First-principles data

Compound, Space group, System, Functional, Remark, Activation energy of diffusion at a fixed vacancy concentration [eV]
orthorhombic dinickel silicide (Ni₂Si), "Pnma, no. 62", "vanadium diffusion by exchange with a vacancy, on Ni's site, paired with a vacancy of Ni, axes b < a < c", PBEsol on r2SCAN geometries, the same calculation in r2SCAN missed its lab check, 1.44
cubic IrAl, "Pm3̄m, no. 221", "Sn diffusion by exchange with a vacancy, on Al's site, paired with a vacancy of Al", r2SCAN meta-GGA, this method missed its lab check; the ideal crystal is unstable in this method; an upper bound, 1.82